crystal; symmetry; theory; elastic Debye temperature [K]
rhombohedral ordered InAs0.5Sb0.5; R-3m, rhombohedral; DFT (r2SCAN); 215.2
trigonal Mg3Cd2HgS6 (magnesium cadmium mercury sulfide); P3m1, trigonal; DFT-PBEsol; 240.0